DFT results

Ge8Ni3Pd2Ru3 (#6), neutral antisite germanium on the nickel sublattice (site 2 of 3), 32-site supercell / HSE06 / density of states within about 0.4 eV of the Fermi level 0.245 states/eV per atom